MoWO6 (space group Amm2) | DFT (PBEsol) | electron effective mass m* 0.42 m0
CdZnSSe (space group Pmm2), +1.2% uniaxial strain along [010] | r2SCAN meta-GGA | electron effective mass m* 0.14 m0
zinc-blende GaAs (space group F-43m), -1% biaxial strain in the (110) plane | DFT (PBEsol) | electron effective mass m* 0.03 m0; vs measured: unstrained GaAs (zincblende, F-43m): electron mass 0.068 m_e
Ca3ZnF8 (space group Cmmm), ε_biax = -2.4% in the (100) plane | PBE+U | electron effective mass m* 0.60 m0
Zr3Hf3N8 (space group Imm2) | DFT (PBE) | electron effective mass m* 0.26 m0
WMo2S4Se2 (space group P3m1), uniaxial [1-100] strain of +0.75% | rev-vdW-DF2 | electron effective mass m* 0.65 m0
InAl4N5 (space group R-3m) | DFT (PBEsol) | electron effective mass m* 0.48 m0
Al2S3 (space group Cc) | DFT (PBEsol) | electron effective mass m* 0.50 m0